Computed values

Crystal; Symmetry; System; Method; Remark; Result
silicon monoselenide (SiSe); No. 51; -; r2SCAN+rVV10; -; net magnetization 0.00 μB/atom
NiTaRb₂S₄; No. 15; -; r2SCAN+rVV10; the magnetic order is undecided; net magnetization 0.12 μB/atom
Ta₂MgN₄; No. 63; Ag at an interstitial site; DFT-r2SCAN; -; "V(host + one Ag atom) − V(host) 106.4 Å³; change in total cell magnetisation on addition of one silver atom 1 Bohr magnetons"
Ti₈GaN₄; No. 87; (310) surface plane; DFT-r2SCAN; -; surface formation energy 2.07 J/m^2